First-principles data

PBE predicts that hexagonal Ir₂Cu₃Al₃ (space group P-6m2) (pressure: 6 GPa) has an atomic volume of 14.3 Å³/atom.